DFT results

ZrIr2/InGaP2(110) stack by r2SCAN with HSE06 band edges (remark: this method failed its lab check) -> electron barrier 0.56 eV, hole barrier 1.17 eV
ScAu/diamond(111) stack by r2SCAN with HSE06 band edges (remark: this method failed its lab check) -> electron barrier 4.04 eV, hole barrier 1.26 eV
Nb3Mo on amorphous ZrO2 by r2SCAN (remark: a learned potential made the glass) -> work function of the parted electrode 3.883 eV, unrelaxed work of separation 3.282 J/m²
NiZn on ZnO(10-10) by r2SCAN with HSE06 band edges (remark: this method failed its lab check) -> electron barrier 0.09 eV, hole barrier 2.41 eV